Simulation summary

formula, space group, system, method, remark, result
La2CoFeO6, P4/mmm, -, vdW-DF-cx, -, density of states within about 0.2 eV of the Fermi energy 0.565 states/eV per atom; spin polarization around the Fermi energy -68.34 %; maximum site-projected spin moment 2.726 μ_B
ThCr2Si2-type BaPd2As2, -, "(001) biaxial strain, ε = +3.6%", revPBE, -, density of states within about 0.2 eV of the Fermi energy 0.439 states/eV per atom
NbWMoNi, F-43m, -, PW91, -, density of states within about 0.2 eV of the Fermi energy 1.240 states/eV per atom; Fermi velocity averaged over the Fermi surface 2.588 10⁵ m/s
InGaNAs, R3m, -, PBE, -, density of states within about 0.2 eV of the Fermi energy 0.106 states/eV per atom
PdInSn2, P-3m1, -, AM05, -, density of states within about 0.2 eV of the Fermi energy 0.406 states/eV per atom; Fermi velocity averaged over the Fermi surface 7.335 10⁵ m/s
W2MoN3, Immm, -, PBEsol, -, density of states within about 0.2 eV of the Fermi energy 0.607 states/eV per atom
WMo, Cmmm, "(001) biaxial strain, ε = -1%", PBEsol, "doubtful: the k-mesh, or the interpolation on it, may be too coarse", density of states within about 0.2 eV of the Fermi energy 0.563 states/eV per atom
1T-TaSe2, -, -, r2SCAN+rVV10, -, density of states within about 0.2 eV of the Fermi energy 0.516 states/eV per atom; Fermi velocity averaged over the Fermi surface 5.234 10⁵ m/s